Calculated properties

Compound; Space group; System; Method; Result
HgGa2GeAs4; I-4, tetragonal; (110) surface; r2SCAN; surface energy γ 0.60 J/m^2
CuMn3Te4; P-43m, cubic; -; r2SCAN; "G-modulus 11 GPa; elastic modulus (E) 30 GPa"